IrCoGeSi [P21, no. 4], (001) surface plane, 4.8 Å film; DFT-PBE; work function: 4.65 eV